## interstitial H near SiO2 on the (0001) and (000-1) faces of 4H-SiC, 2.4 Å into the 4H-SiC from interface 2, the C face, (000-1), of 4H-SiC against SiO2, bonded to 1 C + 1 Si at charge +1, bonded to 1 C at charge -1
r2SCAN results
remark: one site in one model; shallow levels aren't counted
thermodynamically stable charge state with EF at the 4H-SiC valence band maximum: 0.00 e
equilibrium charge state at EF = EC in 4H-SiC: -1 e